DFT results

PBEsol run on Ca2Pd2Ga (C2/c), (100) surface, 14.3 Å film finished: E_vac − EF = 3.2 eV